Calculations on a two-dimensional (2D) nanosheet of 4H-CdI2 (P63mc) (3-layer stack) with r2SCAN+D3(BJ) yield an electron affinity χ of 3.9 eV.
In experiments on Bi2Te3 (R-3m), the electron affinity is 5.2 eV. With PBE+D3(BJ), we obtain for a two-dimensional (2D) nanosheet of rhombohedral Bi2Te3 (R-3m) (2-layer stack) an electron affinity χ of 4.4 eV.
Calculations on a (10-10) slab of MgTe (around 7 Å in thickness) with DFT (r2SCAN) yield an electron affinity χ of 3.9 eV.
With DFT (PBE), we obtain for the v_O^0 defect in a sheet of LiOH (24-atom supercell) (remark: doubtful) an electron affinity χ of 1.6 eV.